Computed values

Formula	Space group	System	Theory	Remark	Result
rhombohedral lanthanum aluminum oxide	-	substitutional bismuth impurity at the aluminum site, in its lowest form at each charge	hybrid DFT (HSE06)	rough, as the host's stress is far from linear; not checked against measurements	relaxation volume in charge state +2 with the Fermi level at the valence band maximum 19.5 Å3; V_rel (q = +2, EF = CBM) 16.6 Å3; strain derivative of the defect formation energy, dE_f/dε, for biaxial tension in the (001) plane, q = +2, EF at the VBM -409 meV/%; ∂E_form/∂ε for [100] uniaxial loading with free lateral relaxation, tensile strain positive, charge +2, Fermi energy at the VBM -90 meV/%
α-quartz SiO2	P3221	Al on Si's site next to S on O's site, in its lowest form at each charge	DD-r2SCAN	not checked against measurements	defect relaxation volume for q = 0 23.5 Å3
monoclinic ZrO2	P21/c, no. 14	Sr substituting for Zr complexed with Ta substituting for Zr (Sr_Zr–Ta_Zr), most stable geometry for each charge state	DD-r2SCAN	not checked against measurements	relaxation volume in charge state -2 with the Fermi level at the valence band maximum 11.6 Å3; V_rel (q = -2, EF = CBM) 11.0 Å3
beta-Ga2O3	C2/m	Li on Ga's site next to Sn on Ga's site, in its lowest form at each charge	HSEsol	not checked against measurements	relaxation volume in charge state -1 with the Fermi level at the valence band maximum 8.0 Å3; V_rel (q = -1, EF = CBM) 0.9 Å3; strain derivative of the defect formation energy, dE_f/dε, for biaxial tension in the (001) plane, q = -1, EF at the VBM -118 meV/%; ∂E_form/∂ε for [100] uniaxial loading with free lateral relaxation, tensile strain positive, charge -1, Fermi energy at the VBM -28 meV/%
wurtzite GaN	P63mc, no. 186	Fe substituting for Ga complexed with a Ga monovacancy (Fe_Ga–V_Ga), most stable geometry for each charge state	DFT (r2SCAN)	the spin is unsure; not checked against measurements	relaxation volume in charge state -1 with the Fermi level at the valence band maximum 1.9 Å3; V_rel (q = -1, EF = CBM) -3.8 Å3; strain derivative of the defect formation energy, dE_f/dε, for biaxial tension in the (001) plane, q = -1, EF at the VBM -1 meV/%; lowest slope of formation energy vs. tensile strain among defect orientations, uniaxial stress along [100], charge -1, Fermi level at the valence band maximum -8 meV/%; maximum strain derivative of the defect formation energy over orientations, uniaxial tension along [100], charge state -1, Fermi level at the VBM 6 meV/%
baddeleyite-type HfO2	-	C substituting for O complexed with Ca substituting for Hf (C_O–Ca_Hf), most stable geometry for each charge state	DD-r2SCAN	the pair may not be bound; not checked against measurements	relaxation volume in charge state -3 with the Fermi level at the valence band maximum 18.3 Å3; V_rel (q = -3, EF = CBM) 14.6 Å3
bixbyite In2O3	-	Ga substituting for In complexed with an O self-interstitial (Ga_In–O_i), most stable geometry for each charge state	DFT (r2SCAN)	not checked against measurements	relaxation volume in charge state +1 with the Fermi level at the valence band maximum 1.0 Å3; V_rel (q = +1, EF = CBM) 6.5 Å3
hexagonal GeO2	-	Hf substituting for Ge complexed with H in an interstitial position (Hf_Ge–H_i), most stable geometry for each charge state	DD-r2SCAN	not checked against measurements	relaxation volume in charge state +1 with the Fermi level at the valence band maximum 13.6 Å3; V_rel (q = +1, EF = CBM) 21.2 Å3; strain derivative of the defect formation energy, dE_f/dε, for biaxial tension in the (001) plane, q = +1, EF at the VBM -49 meV/%; lowest slope of formation energy vs. tensile strain among defect orientations, uniaxial stress along [100], charge +1, Fermi level at the valence band maximum -48 meV/%; maximum strain derivative of the defect formation energy over orientations, uniaxial tension along [100], charge state +1, Fermi level at the VBM 12 meV/%
4H-SiC	-	As substituting for Si complexed with Cl substituting for C (As_Si–Cl_C), most stable geometry for each charge state	DFT (r2SCAN)	not checked against measurements	relaxation volume in charge state +1 with the Fermi level at the valence band maximum 16.3 Å3; V_rel (q = +1, EF = CBM) 16.6 Å3; strain derivative of the defect formation energy, dE_f/dε, for biaxial tension in the (001) plane, q = +1, EF at the VBM -430 meV/%; lowest slope of formation energy vs. tensile strain among defect orientations, uniaxial stress along [100], charge +1, Fermi level at the valence band maximum -180 meV/%; maximum strain derivative of the defect formation energy over orientations, uniaxial tension along [100], charge state +1, Fermi level at the VBM -156 meV/%
HfZrO4	Pc	F on O's site next to Ti on Hf's site, an ordered alloy, in its lowest form at each charge	hybrid DFT (HSE06)	not checked against measurements	relaxation volume in charge state -1 with the Fermi level at the valence band maximum 2.5 Å3; V_rel (q = -1, EF = CBM) 0.7 Å3
HfSiO4	I41/amd, no. 141	Al substituting for Si complexed with Ti substituting for Hf (Al_Si–Ti_Hf), most stable geometry for each charge state	HSEsol	not checked against measurements	relaxation volume in charge state +1 with the Fermi level at the valence band maximum -1.5 Å3; V_rel (q = +1, EF = CBM) 2.1 Å3
zinc-blende GaAs	F-43m, no. 216	As-on-Ga antisite complexed with Be substituting for Ga (As_Ga–Be_Ga), most stable geometry for each charge state	DFT (r2SCAN)	-	relaxation volume in charge state +1 with the Fermi level at the valence band maximum -7.4 Å3; V_rel (q = +1, EF = CBM) 10.3 Å3; lowest (most negative or least positive) strain derivative of the formation energy among defect orientations, (001) biaxial tension, charge state +1, Fermi level at the valence band maximum 36 meV/%; largest (most positive) strain derivative of the formation energy among defect orientations, (001) biaxial tension, charge state +1, Fermi level at the valence band maximum 42 meV/%; lowest slope of formation energy vs. tensile strain among defect orientations, uniaxial stress along [110], charge +1, Fermi level at the valence band maximum 17 meV/%; maximum strain derivative of the defect formation energy over orientations, uniaxial tension along [110], charge state +1, Fermi level at the VBM 21 meV/%